Simulation summary

DFT (LDA) gives the Sc-Ir-Cu-Ag compound Sc6Ir3Cu2Ag in Immm (remark: doubtful: it includes the strain energy of another functional's geometry) a mixing enthalpy with respect to Fm-3m Sc2IrCu and Fm-3m Sc2IrAg of 1.113 meV/atom.